DFT results

Formula  Symmetry  System  Theory  Substitution energy [eV]
CaAu₆Si₂  P4/mmm  Pt substituting for Au (14-fold site), substituted fraction x = 1/24  r²SCAN  -0.24